Calculated properties

| compound | functional | remark | harmonic Gibbs free energy of adsorption at 10 Pa and 200 °C [eV] | harmonic Gibbs free energy of adsorption at 10 Pa and 300 °C [eV] | harmonic Gibbs free energy of adsorption at 10 Pa and 400 °C [eV] |
|---|---|---|---|---|---|
| SiH₃Cl adsorbed on Ni-terminated δ-Ni₂Si(100) (axes b < a < c) | rev-vdW-DF2 | this method missed its lab check on binding energies | -0.61 | -0.35 | -0.10 |